We ran r2SCAN meta-GGA on BaBe2Ge2O7 (Pmn2_1, No. 31) and found that its CBM effective mass is 0.46 m_0.
When YFe3Ge2 (C2/m) is calculated with r2SCAN meta-GGA, the number of electrons in occupied 4p states per Ge atom is 3.2 and the centroid of the occupied Ge 4p PDOS (E_F = 0) is -3.53 eV.
We ran r2SCAN meta-GGA on copper(II) selenide (CuSe) (P6_3mc, No. 186) and found that its CIELAB lightness is 83, its colour parameter a* is 13, its b* value is 57 and its CIE 1976 a,b chroma is 58.
When C5H11KO8S (P2_1, No. 4) is calculated with r²SCAN+rVV10 shifted to the HSE06 gap, the long-wavelength refractive index is 1.60, the ε_∞ is 2.56, the 589 nm refractive index is 1.61, the long-wavelength refractive-index anisotropy is 0.017, the birefringence Δn at 589 nm is 0.017 and the Abbe's number is 78.